Simulation summary

Compound	Space group	Method	Absorption cross section per unit volume of a small sphere in water from 400 to 700 nm [μm²/μm³]	Absorption cross section per unit volume of a small sphere in water from 700 to 1350 nm [μm²/μm³]
Sr-Mg-Zn compound SrMg3Zn3	P6_3/m, hexagonal	r²SCAN	13	3.0
Ni-Zn-Ga compound NiZnGa4	P4/mcc, tetragonal	r²SCAN	8.6	2.6